Simulation summary

hexagonal SiC (P6_3mc, #186), Li in an interstitial site at the Si core of the sessile vacancy-type Frank partial, 4H polytype, b = 1/4[0001], line direction ⟨11-20⟩, fault plane (0001), lowest-energy core found, one defect every 12.3 Å along the line by dielectric-dependent r2SCAN hybrid on r2SCAN geometries (remark: the same calculation in r2SCAN missed its lab check in Si; the clean core has a lower form, which was corrected for) → dislocation binding energy of the defect with charge +1, positive if attractive 1.41 eV
cubic Si (Fd-3m, #227), interstitial arsenic atom at the Frank partial dislocation bounding an extrinsic stacking fault, Burgers vector 1/3⟨111⟩, line along ⟨110⟩, fault plane (111), core structure: 5/7 ring, with every atom fourfold, one defect per 15.4 Å of line by dielectric-dependent r2SCAN hybrid on r2SCAN geometries (remark: the same calculation in r2SCAN missed its lab check) → dislocation binding energy with the Fermi level at the middle of the band gap, positive if attractive, defect charge 0 in the bulk and +1 at the dislocation core 2.80 eV
cubic GaAs (F-43m, #216), H in an interstitial site at the Ga core of the sessile vacancy-type Frank partial, partial with b = 1/3⟨111⟩ bounding a (111) stacking fault, ξ ∥ ⟨110⟩, lowest-energy core of those found, 1 defect per 16.0 Å of line length by HSE06 on r2SCAN geometries (remark: the same calculation in r2SCAN missed its lab check in Si; includes the potential of a charged line, which depends on the cell) → dislocation binding energy of the defect with charge +1, positive if attractive 1.32 eV, dislocation binding energy of the defect with charge -1, positive if attractive 1.58 eV